DFT results

compound	case	theory	remark	ΔEa vs Ru self-diffusion, vacancy hop (barrier difference − binding) [eV]
substitutional Re on the Ru site in amorphous Ru₇₀Ta₃₀	site-averaged	RPBE on r2SCAN geometries	the same calculation in r2SCAN missed its lab check; a learned potential made the glass; sites were chosen for an easy hop of the host's atom	0.07
substitutional Ge on the Ru site in amorphous Ru₈₀P₂₀	site-averaged	RPBE on r2SCAN geometries	the same calculation in r2SCAN missed its lab check; a learned potential made the glass; sites were chosen for an easy hop of the host's atom	-0.52
substitutional Pt on the Ru site in amorphous Ru₅₀Ta₅₀	site-averaged	r2SCAN	this method missed its lab check; a learned potential made the glass; only 2 sites gave a value; sites were chosen for an easy hop of the host's atom	-0.08